Calculated properties

Task: estimate the PBEsol ΔSCF on HSE06 geometries result for a Ga atom (bonded to 2 O at 1.78 to 2.04 Å and 2 N at 1.91 to 1.92 Å; 2.0 Å from the defect's centre; 0.7 Å into the GaN from the interface at the Ga face (0001) of GaN) at an N vacancy (charge 0; spin moment 1 μB; 1.3 Å into the GaN from the interface at the Ga face (0001) of GaN) in a stack of GaN capped with SiO2 on its polar surfaces (remark: atoms' shifts narrowly missed their lab check; one small model of the interface; atoms move off their sites).
Answer: Ga 2p ΔBE, initial-state part (with defect minus without, same atom) 0.29 eV and Ga 2p ΔBE, final-state part (with defect minus without, same atom) 0.04 eV